Simulation summary

PdCs₂Cl₄ (No. 123); hybrid DFT (HSE06); calculated band gap: 3.36 eV
Pb₄K₂Si₈O₂₁ (No. 2); DFT (r2SCAN); volume: 15.1 Å³/atom
CaAg2Zn10 (Fmmm); DFT (r2SCAN); mean Bader charge (Ca): 1.39 e; mean Bader charge (Ag): -0.44 e; mean Bader charge (Zn): -0.05 e
BaTeO₄ (No. 60); DFT (r2SCAN); calculated least direct gap: 3.10 eV; calculated band gap with spin-orbit coupling: 3.10 eV
Ga₇Ni₁₆Sc₆ (No. 225); DFT (r2SCAN); energy of formation: -0.55 eV/atom
SnCa₄Sb (No. 123); DFT (r2SCAN); interband ε2 (3 eV): 11; interband ε2 (5 eV): 5.7
LaSc4S6 (Cmcm); DFT (r2SCAN); field gradient Vzz (La): 12.9 ×10²¹ V/m²; field gradient's asymmetry (La): 0.58; quadrupole coupling size (La): 64.2 MHz; highest NQR line (La): 13.3 MHz
IrZr₃C (No. 63); DFT (r2SCAN) (remark: metallic, and in good metals electrons carry most of the heat); bulk over shear modulus: 2.37; longitudinal sound speed: 5.37 km/s; transverse sound speed: 2.79 km/s; mean sound speed: 3.12 km/s; Debye temperature: 359 K; minimum lattice thermal conductivity: 0.91 W/(m K)
SmSO₅H (No. 14); DFT (r2SCAN); hole mass (at 2° from [10−1]): 1.8 m_e; hole mass (at 24° from [101]): 3.8 m_e; hole mass (along b): 29 m_e
UTlRbO₄ (No. 107); DFT (r2SCAN); electron density of states mass: 37 m_e; effective density of conduction states at 300 K: 5.6e+21 per cm³; distance to the next conduction band: 0.07 eV; hole mass: 2.7 m_e; hole density of states mass: 3.2 m_e; effective density of valence states at 300 K: 1.4e+20 per cm³
SmNiGe (Pnma); DFT (r2SCAN); interband ε2 (0.5 eV): 33; interband ε2 (0.75 eV): 20; interband ε2 (1 eV): 17; interband ε2 (1.25 eV): 22; interband ε2 (1.5 eV): 17; interband ε2 (2 eV): 14
AgLiBr₄ (No. 15); r2SCAN+rVV10; mean electron mass: 1.60 m_e
AgPt₄Fe₃ (No. 123); DFT (r2SCAN); net moment: 1.38 μB/atom
Mo₄Zr₉Si (No. 194); DFT (r2SCAN); reflectance (450 nm): 57 %; reflectance (550 nm): 60 %; reflectance (633 nm): 60 %; reflectance (650 nm): 60 %
Ga₄Re (No. 229); DFT (r2SCAN); interband ε2 (0.5 eV): 19; interband ε2 (0.75 eV): 16; interband ε2 (1 eV): 6.4; interband ε2 (1.25 eV): 4.2; interband ε2 (1.5 eV): 1.3; interband ε2 (2 eV): 0.44
Tc₂PuGe₂C (No. 123); DFT (r2SCAN); energy of formation: -0.36 eV/atom
YCl₃·6H₂O (No. 13); r2SCAN+rVV10; electrons per atom (filled shells, Y 4d): 1.1; band centre from the valence band top (filled shells, Y 4d): -2.77 eV; electrons per atom (filled shells, O 2p): 5.0; band centre from the valence band top (filled shells, O 2p): -3.61 eV; electrons per atom (filled shells, H 1s): 0.4; band centre from the valence band top (filled shells, H 1s): -6.23 eV
TcPuF₇ (No. 4); DFT (r2SCAN); volume: 15.6 Å³/atom
Y₄La₃S₈ (No. 12); DFT (r2SCAN); states at the Fermi level: 0.35 per eV per atom
TlIn3Br8 (C2/m); r2SCAN+rVV10; calculated band gap: 2.75 eV
Ni₂LiO₄ (No. 74); r2SCAN+U; hole mass (along c): 1.4 m_e; hole mass (along b): 2.5 m_e; hole mass (along a): 3.4 m_e
AuPd₂Fe (No. 123); DFT (r2SCAN); field gradient Vzz (Fe): 6.52 ×10²¹ V/m²; field gradient's asymmetry (Fe): 0.38; field gradient Vzz (Pd): -5.97 ×10²¹ V/m²; field gradient's asymmetry (Pd): 0.56; quadrupole coupling size (Pd): 95.2 MHz; highest NQR line (Pd): 27.1 MHz
Ga₄Rh₂NiCa (No. 166); DFT (r2SCAN); states at the Fermi level: 0.49 per eV per atom
PdMnSc₂ (No. 123); DFT (r2SCAN); field gradient Vzz (Sc): 0.50 ×10²¹ V/m²; field gradient's asymmetry (Sc): 0.00; quadrupole coupling size (Sc): 2.65 MHz; highest NQR line (Sc): 0.568 MHz; field gradient Vzz (Mn): 2.39 ×10²¹ V/m²; field gradient's asymmetry (Mn): 0.00